Sc₃MoN₅ (C2/m) | DFT-r2SCAN | formation enthalpy: -1.5 eV per atom
K₂SrSi₄ (P2₁3) | DFT-r2SCAN | formation enthalpy: -0.2 eV per atom
Co₂Sb₂O₅ (P1̄) | r²SCAN+U+rVV10 | formation enthalpy: -1.4 eV per atom
LiFeP2O7 (C2) | r²SCAN+U | formation enthalpy: -2.3 eV per atom
Ni2In-type SrF₂ | DFT-r2SCAN | formation enthalpy: -4.1 eV per atom [experiment: SrF2 (Fm-3m): formation enthalpy -1215 kJ/mol (298 K)]
ZnGa₂SnN₄ (Pmn2₁) | DFT-r2SCAN | formation enthalpy: -0.4 eV per atom
FeReF7 (P21) | r²SCAN+U+rVV10 | formation enthalpy: -2.4 eV per atom
BiGaO2 (P-1) | r²SCAN+rVV10 | formation enthalpy: -1.6 eV per atom
LaHg2 (P63/mmc) | DFT-r2SCAN | formation enthalpy: -0.4 eV per atom
Sr₂Y₂Se₅ (Pnma) | DFT-r2SCAN | formation enthalpy: -2.3 eV per atom
SrAgTiNbO6 (R3) | DFT-r2SCAN | formation enthalpy: -2.8 eV per atom
Ni₂In₂O₅ (C2/c) | r²SCAN+U | formation enthalpy: -1.5 eV per atom